Computed values

1. monoclinic hafnium(IV) oxide, Ni-on-Hf substitution, charge +1, spin 1/2, about C1 symmetry, nucleus: Ni with 6 O at 1.84 to 2.06 Å, part of the defect, 1.95 Å from the atom with the most spin: PBEsol on HSE06 geometries (remark: not checked against measurements; a lower, rearranged state exists; the ground state is unsure; the sign means little, as η is near 1) nickel-61 quadrupolar coupling constant C_Q -10.6 MHz